{"compound": "Ag3 Pt1", "space_group": "Pm-3m, cubic", "method": "PBEsol + Boltzmann transport", "remark": "the same calculation in r2SCAN missed its lab check", "electron mean free path λ at 295 K, from the ρλ product and the phonon-limited resistivity [nm]": 35.8, "current-weighted electron mean free path at 295 K [nm]": 39.4}
{"compound": "3-atom ruthenium cluster supported on α-cristobalite SiO2(101) with Si-H groups at a coverage of 4.9 nm⁻²", "system": "lowest form found, including any reaction with the surface", "method": "PBEsol", "remark": "the same calculation in r2SCAN+rVV10 missed its lab check; it reacts with the surface, and a lower structure may well be missing", "energy released per atom when isolated adatoms aggregate into the cluster (positive if exothermic) [eV]": 1.98, "excess energy per atom relative to the bulk metal [eV]": 2.85, "mean adsorption energy per atom relative to free atoms (positive = exothermic) [eV]": 4.92}
{"compound": "zinc-blende GaAs", "space_group": "F-43m", "system": "Ge on Ga's site, charge +1, no free-carrier scattering, 1e20 defects/cm³", "method": "HSE06 (partly with r2SCAN force constants) + T-matrix and Boltzmann transport", "remark": "the same calculation in r2SCAN missed its lab check on dopants that give free carriers", "average phonon-defect scattering rate at 0.5 THz due to the mass difference only [ns⁻¹]": 1.8e-05, "average phonon-defect scattering rate at 1 THz due to the mass difference only [ns⁻¹]": 0.00036, "average phonon-defect scattering rate at 1.5 THz due to the mass difference only [ns⁻¹]": 0.0029, "average phonon-defect scattering rate at 2 THz due to the mass difference only [ns⁻¹]": 0.024, "average phonon-defect scattering rate at 3 THz due to the mass difference only [ns⁻¹]": 0.076, "average phonon-defect scattering rate at 4 THz due to the mass difference only [ns⁻¹]": 0.011}
{"compound": "AlN(0001) with every outermost Al atom capped, 75% by NH2 and 25% by NH3", "system": "reaction N-H* + Hf(NO3)4 → N-Hf(NO3)3* + HNO3, 1.00 nm² cell, gas at 10 Pa", "method": "transition-state theory on ωB97M-V//r2SCAN+rVV10", "remark": "r2SCAN+rVV10 missed its lab check on sticking probabilities; a higher saddle may lie on the way; an upper limit; the polar slab has an unscreened field", "log10 of the reactive sticking coefficient at 250 °C": -17.5}
{"compound": "C11b WSi2 (211) twin boundary", "method": "RPBE", "remark": "not checked against measurements", "grain boundary formation energy [J m⁻²]": 1.431}
{"compound": "single Sc atom on S-deficient freestanding monolayer GaS, one S atom removed from the top surface", "method": "RPBE on r2SCAN+rVV10 geometries", "remark": "not checked against measurements; leaving the opening costs more", "trans-sheet penetration energy barrier measured from the deepest adsorption or binding site [eV]": 2.18}
{"compound": "4H-SiC", "system": "B_Si, 4H polytype, charge 0, spin 1/2, on the hexagonal site of Si, about Cs symmetry, nucleus: C with 1 B at 1.66 Å and 3 Si at 1.90 to 1.92 Å, 3.14 Å from the atom with the most spin", "method": "PBEsol on HSE06 geometries", "isotropic ¹³C hyperfine coupling constant [MHz]": 5.32, "anisotropic ¹³C HFC A_aniso (A∥ = A_iso + 2A_aniso) [MHz]": 3.90, "Voronoi atomic spin population ρ [electrons]": 0.036}
{"compound": "substitutional I at the Ru site 4.2 Å below the Al/Ru-terminated RuAl(110) surface", "method": "RPBE on rescaled rev-vdW-DF2 geometries", "remark": "the same calculation in rev-vdW-DF2 missed its lab check on pure metals", "incorporation energy of I in place of Ru (I supplied by gaseous HI minus ½ H2, displaced atom going to crystalline Ru) [eV]": 4.35}
{"compound": "one Ga atom on free-standing monolayer 1H-MoS2 with O in place of one S of the upper face", "method": "rev-vdW-DF2 on r2SCAN+rVV10 geometries", "remark": "the same calculation in r2SCAN+rVV10 missed its lab check", "depth of the deepest binding site below the free-atom energy (positive if bound) [eV]": 1.73, "transition-state energy relative to the isolated atom, for passage through the sheet [eV]": 3.76, "energy relative to an adatom on the pristine sheet at its deepest site [eV]": -0.41, "energy of the penetration transition state referenced to the adatom on the pristine sheet [eV]": 5.07}
{"compound": "amorphous InGaZnO4 (cooled at 270 K/ps)", "system": "O atom (bonded to 3 In and 1 Ga; 3.29 Å from the defect) at an O vacancy (charge 0; the missing O was bonded to 2 In and 1 Ga; nearest metals Ga at 1.1 Å, In at 2.0 Å, In at 3.0 Å, Zn at 3.2 Å and In at 3.6 Å)", "method": "r²SCAN", "remark": "such values missed their lab check; a learned potential made the glass; includes a lasting rearrangement of the glass", "¹⁷O quadrupolar coupling constant C_Q [MHz]": -2.34, "η (EFG)": 0.73}
{"compound": "gaseous Ta(NEt)(OH)3", "method": "PBE0-D3(BJ)", "d_Ta-N (central atom-ligand bond) [angstrom]": 1.760, "d_Ta-O (central atom-ligand bond) [angstrom]": 1.909, "partial charge on the central Ta from IAO population analysis [e]": 1.66, "net Bader charge on the Ta center [e]": 2.77}
{"compound": "AlSb", "space_group": "F-43m", "system": "slip by 1/6[11-2] on (111), in the glide set, beside an intrinsic fault, as in twinning", "method": "LDA on r2SCAN geometries", "remark": "not checked against measurements", "unstable stacking fault energy γ_usf relative to the perfect crystal, relaxed only along the fault normal [mJ/m²]": 1136, "total fault energy after complete slip with respect to the perfect lattice (normal relaxation only) [mJ/m²]": 21.4}
{"compound": "gaseous LuCl2", "system": "name: lutetium dichloride", "method": "ωB97M-V//ωB97X-D3(BJ)", "cation relaxation energy (E_relaxed − E_neutral geometry) [eV]": -0.13, "energy of the optimised anion relative to the vertically formed anion [eV]": -0.19}
{"compound": "interstitial C at the asymmetric 52.2° grain boundary (3 -4 0)/(2 -11 10) (Σ75) in fcc Rh", "system": "site ranked 1 of 141 from the most stable by a learned potential, 0.92 solute atoms per nm²", "method": "RPBE", "remark": "not checked against measurements", "segregation energy, E_seg = E(segregated) − E(most stable site in bulk Rh) [eV]": -0.66}
{"compound": "the gas-phase dissociation AcOtBu → tBu + OAc", "system": "parent molecule: tert-butyl acetate", "method": "PBE0-D3(BJ)//ωB97X-D3(BJ)", "remark": "not checked against measurements", "BDE at 0 K [eV]": 3.43}
{"compound": "amorphous In-Ga-Zn oxide (In:Ga:Zn = 2:1:1)", "system": "O atom (bonded to 1 In, 1 Ga and 1 Zn; 2.98 Å from the defect) at an O vacancy holding one H (charge -1; as H on metal; the missing O was bonded to 2 In and 2 Zn; nearest metals Zn at 1.5 Å, In at 2.1 Å, In at 2.2 Å, Zn at 2.4 Å and In at 3.4 Å)", "method": "LAK on r2SCAN geometries", "remark": "such values missed their lab check; a learned potential made the glass; it may ionize in a larger cell; metals trap two of the electrons, and in HSE06 such forms are almost never as stable as charge +1", "¹⁷O quadrupolar coupling constant C_Q [MHz]": 4.95}
{"compound": "Si_3≡Si• defect near the interface of the HfO2/SiO2/Si(001) stack", "system": "0.4 Å into the Si from interface 1, the upper (001) face of Si against SiO2, total charge +1, reaction: Si-H + H on an anion → bare Si + H2", "method": "HSE06", "remark": "one path at one site in one model; the products have a lower arrangement; this method missed its lab check", "product-state energy referenced to the neutral dangling bond alone, gaseous H2 and a hole at the valence band edge of Si [eV]": -0.03}
{"compound": "an O vacancy with added 2 H near the interface of amorphous SiO2 on amorphous InGaZnO4", "system": "0.7 Å into the amorphous InGaZnO4 from interface 2", "method": "HSE06", "remark": "one site in one model; a lower structure may be missing; the passivant doesn't stay bonded at the defect; binding against interstitial H probably comes from the glass's unlike sites, not an attraction; includes a wider rearrangement of the stack; an unsure charge correction; its depth differs with its charge; not checked against measurements", "energy gained by binding 2 separate interstitial H atoms from 4.1 Å into a-SiO2 (positive if bound), EF at the middle of the a-InGaZnO4 band gap [eV]": 1.42}
{"compound": "beta-Si3N4", "system": "Mg_Si–Vac_N pair, charge -2, spin 1/2, on the N site with 3 Si at a mean 1.73 Å, about Cs symmetry, nucleus: N with 3 Si at 1.72 to 1.78 Å, 1.78 Å from the atom with the most spin, mean of 2 alike", "method": "r2SCAN on HSE06 geometries", "e²Qq/h (¹⁴N) [MHz]": -2.21, "Voronoi atomic spin population ρ [electrons]": 0.044}
{"compound": "ordered Hf0.5Zr0.5O2", "space_group": "P21, monoclinic", "system": "C_i, an ordered alloy, in the growth that favours it most, with chemical potentials relative to the elements of 0 eV for C", "method": "r2SCAN with HSE06 band edges", "remark": "a lower state may be missing; not checked against measurements", "defect formation energy ΔHD,q (q = +3, EF = EV) [eV]": -2.69, "defect formation energy ΔHD,q (q = +2, EF = EV) [eV]": -0.45, "defect formation energy ΔHD,q (q = +1, EF = EV) [eV]": 2.73, "defect formation energy ΔHD,q (q = 0, EF = EV) [eV]": 5.99, "defect formation energy ΔHD,q (q = -1, EF = EV) [eV]": 9.38, "defect formation energy ΔHD,q (q = -2, EF = EV) [eV]": 13.22}
{"compound": "gas-phase silylation Cu(dmap)2 + SiH4 → Cu(SiH3)(dmap) + Hdmap", "system": "Hdmap: 1-dimethylamino-2-propanol, dmap: 1-dimethylamino-2-propoxide", "method": "transition-state theory with Eckart tunneling on ωB97M-V//ωB97X-D3(BJ)", "remark": "not checked against measurements", "decadic logarithm of the fraction of reactive collisions in the infinite-pressure limit at 100 °C": -17.3, "decadic logarithm of the fraction of reactive collisions in the infinite-pressure limit at 200 °C": -14.5, "decadic logarithm of the fraction of reactive collisions in the infinite-pressure limit at 300 °C": -12.6, "decadic logarithm of the fraction of reactive collisions in the infinite-pressure limit at 400 °C": -11.2}
{"compound": "GaAs(001)-β2(2×4), clean", "system": "neutral Be atom on Ga's site, 2.55 nm² cell", "method": "RPBE//r2SCAN+rVV10", "remark": "r2SCAN+rVV10 missed its lab check; a carrier lies partly on the slab's underside; may include the trapping of the dopant's carrier", "segregation energy from the sixth atomic layer to the second atomic layer (a fourfold site) (negative if favourable) [eV]": 0.55, "segregation energy from the sixth atomic layer to the second atomic layer (a threefold site) (negative if favourable) [eV]": 0.24, "segregation energy from the sixth to the fourth atomic layer, negative if favourable [eV]": 0.10}
{"compound": "gas-phase reaction SnCl3(NiPr2) → SnHCl3 + iPrN=CMe2", "method": "CCSD(T)//PBE0-D3(BJ)", "remark": "not checked against measurements", "one-step enthalpic barrier at 298 K [kJ/mol]": 211.8}
{"compound": "(2×1) Si(100) with one fluorine atom chemisorbed on each atom of the surface dimers", "system": "etch step F2(g) → F (on a further Si) + F (on a further Si and its neighbour Si), with the surface's Si-Si parted (the first reaction of F2 near the C-Si dimer bond of (*Si)2(*SiF)CF; C in place of the reacting Si atom), 1.18 nm² cell", "method": "HSE06-D3(BJ)//r2SCAN+rVV10", "remark": "r2SCAN+rVV10 missed its lab check on barriers; another bond may react more easily", "energy barrier from the adsorbed reactants to the transition state [eV]": 0.09, "transition-state energy relative to the separated reactants [eV]": 0.02, "energy barrier for the reverse reaction [eV]": 5.81, "overall reaction barrier, taken as the greatest climb from any state to one after it [eV]": 0.09}
{"compound": "the reaction SiCl2(CH3)2* → SiCl(CH3)2* + Cl* on W(110)", "method": "optB88-vdW//rev-vdW-DF2", "remark": "the same calculation in rev-vdW-DF2 missed its lab check", "forward barrier Ea,fwd, referenced to the adsorbed reactant [eV]": 0.48, "Ea,app (from the gas-phase reactant) [eV]": -0.26}
{"compound": "an extra Co atom in amorphous GeSe2", "system": "charge -1, Fermi level at mid-gap, mean over cells' lowest sites", "method": "r²SCAN", "remark": "not checked against measurements; a learned potential made the glass; the guest binds to a flaw of the glass in some cells; charge or spin leaves the guest in some cells", "dissolution energy relative to bulk Co [eV]": 0.03, "solution energy (atomic Co reference) [eV]": -4.60}
{"compound": "Mo1 P1", "space_group": "P-6m2, hexagonal", "system": "unsupported Ø 1.18 nm nanowire with [0001] axial orientation, made, 24 atoms per repeat, as Mo12P12, 300 K, current along the wire", "method": "r²SCAN", "remark": "not checked against measurements; another spin state competes", "conductance in the ballistic limit [G₀]": 9.29, "area-normalized ballistic conductance [×10¹⁵ S/m²]": 0.661, "ballistic conductance per unit area relative to bulk": 0.900, "electrical conductivity normalized to the bulk value for the same constant relaxation time": 0.615}
{"compound": "OH-terminated amorphous HfO2 (6.7 OH nm⁻²)", "system": "tricarbonyl(trimethylenemethane)ruthenium adsorbed on a full inhibitor layer of butanethiol (bound by BuSH + OH* → C4H9S* + H2O; 3.3 per nm²), 1.19 nm² cell", "method": "transition-state theory on r2SCAN+rVV10", "remark": "not checked against measurements; one patch of a glass that a learned potential made; with estimated vibrations", "activation energy for molecular desorption from the Arrhenius equation at 250 °C [eV]": 0.59, "log10(A_des / s⁻¹) for molecular desorption at 250 °C": 17.6, "150 °C rate constant for desorption as the intact molecule, as log10(k/s⁻¹)": 10.6, "250 °C rate constant for desorption as the intact molecule, as log10(k/s⁻¹)": 11.9, "350 °C rate constant for desorption as the intact molecule, as log10(k/s⁻¹)": 12.8}
{"compound": "the transition state of the gas-phase ligand exchange WH2Cp2 + AlH3 → WH3Cp + AlH2Cp", "system": "singlet path, step 1 of 2", "method": "ωB97X-D3(BJ)", "imaginary-mode wavenumber (magnitude) [cm-1]": 580, "bond length d_W–Al of the additional bond between the two reacting species [angstrom]": 3.07, "W-Al Mayer bond order (extra bond between the reactants)": 0.22, "net Hirshfeld charge on the first reactant moiety [e]": 0.32}
{"compound": "gas-phase reaction Al(C2H5)2(dmap) → Al(CH3N(CH3)CHCH(CH3)O)(C2H5) + C2H6", "system": "dmap: 1-dimethylamino-2-propoxide", "method": "RPBE//PBE0-D3(BJ)", "remark": "the same calculation in ωB97M-V missed its lab check on main-group barriers", "enthalpy barrier at 298 K for one step [kJ/mol]": 223.2}
{"compound": "corundum-type Ga2O3", "system": "Zn_i", "method": "DD-RSH-CAM", "remark": "a further charge may be stable; a lower state may be missing; this method missed its lab check", "upper limit of the stable charge-state range [e]": 2, "q_min (lowest stable charge state) [e]": 0.00}
{"compound": "adsorbed H2S on unpassivated Ge(100) with a p(2×2) buckled-dimer reconstruction", "system": "coverage 0.78 per nm², intact", "method": "rev-vdW-DF2//r2SCAN+rVV10", "remark": "the same calculation in r2SCAN+rVV10 missed its lab check", "adsorption energy E_ads (negative = exothermic) [eV]": -0.66}